First-principles data

Q: What does HSE06 on r2SCAN geometries give for a Ga atom (neighbours O at 1.82, 1.82, 1.89 and 1.93 Å; nearest metal Ga at 2.99 Å; 2.37 Å from the defect) at interstitial H (charge +1; as a hydroxyl; nearest metals Ga at 2.3 Å, Ga at 2.4 Å, Ga at 2.7 Å, Ga at 3.0 Å and Ga at 3.0 Å) in amorphous In-Ga-Zn oxide (In:Ga:Zn = 1:4:1) (remark: such values missed their lab check; a learned potential made the glass)?
A: The NQCC C_Q for Ga-71 is -20.0 MHz and the electric-field-gradient (EFG) asymmetry η is 0.52.

Q: What does LAK on r2SCAN geometries give for a Ga atom (bonded to 5 O at 1.85 to 2.02 Å) in a-In–Ga–Zn–O with cation ratio In:Ga:Zn = 1:3:6 (defect-free, melt-quenched sample 5) (remark: such values missed their lab check; a learned potential made the glass)?
A: The NQCC C_Q for Ga-71 is -16.7 MHz.